DFT results

At the DFT-r2SCAN level, an In atom (with a share of the trapped electrons; neighbours O at 2.11, 2.17, 2.24, 2.26 and 2.34 Å; nearest metal In at 2.91 Å; 2.42 Å from the defect) at an O vacancy holding one H (charge -1; as H on metal; the missing O was bonded to 4 In; nearest metals In at 2.0 Å, In at 2.2 Å, In at 2.3 Å, In at 2.4 Å and Zn at 3.3 Å) in amorphous In-Zn oxide (In:Zn = 5:1) (remark: not checked against measurements; a learned potential made the glass; it may ionize in a larger cell; metals trap two of the electrons, and in HSE06 such forms are almost never as stable as charge +1; without the cell's charged background, about 0.2 eV higher per unit of positive charge; with the core hole its sign may differ) shows an initial-state In 1s core-level binding energy shift relative to the In average in the defect-free film of 0.06 eV and an In 1s binding energy shift in the initial-state approximation, relative to the same atom without the defect of 0.06 eV. According to DFT-r2SCAN, an In atom (bonded to 5 O; 3.78 Å from the defect) at interstitial H (charge +1; as a hydroxyl; nearest metals Ga at 2.4 Å, In at 2.6 Å, In at 2.7 Å, Zn at 2.8 Å and In at 3.0 Å) in In-Ga-Zn oxide (amorphous, 3:1:1 metal atomic ratio) (remark: not checked against measurements; a learned potential made the glass; without the cell's charged background, about 0.2 eV higher per unit of positive charge; with the core hole its sign may differ) has an initial-state In 1s core-level binding energy shift relative to the In average in the defect-free film of 0.48 eV and an In 1s binding energy shift in the initial-state approximation, relative to the same atom without the defect of 0.01 eV. At the DFT-r2SCAN level, an In atom (bonded to 6 O; 3.43 Å from the defect) at interstitial H (charge +1; as a hydroxyl; nearest metals Ga at 2.5 Å, In at 2.6 Å, Ga at 2.6 Å, In at 2.7 Å and In at 2.8 Å) in amorphous In-Ga-Zn oxide (In:Ga:Zn = 3:2:1) (remark: not checked against measurements; a learned potential made the glass; without the cell's charged background, about 0.2 eV higher per unit of positive charge; with the core hole its sign may differ) shows an initial-state In 1s core-level binding energy shift relative to the In average in the defect-free film of -0.23 eV and an In 1s binding energy shift in the initial-state approximation, relative to the same atom without the defect of -0.03 eV.